DFT results

Crystal	Functional	Remark	Segregation energy from its most stable site in bulk Rh (negative if bound) [eV]
Cl diffusion along the Σ9 (221)[1-10] symmetric tilt grain boundary in fcc Rh	RPBE	the same calculation in r2SCAN missed its lab check	-1.11